Computed values

MgGeS2 [P4/mmm]
functional: PET-MAD-S 1.6 (machine-learned potential)
Voigt–Reuss–Hill shear modulus: 44.96 GPa
Young's modulus E in the Hill approximation: 111.0 GPa
elastic stiffness constant C11: 125.5 GPa
elastic stiffness constant C12: 55.23 GPa
elastic stiffness constant C13: 28.43 GPa
elastic stiffness constant C33: 151.3 GPa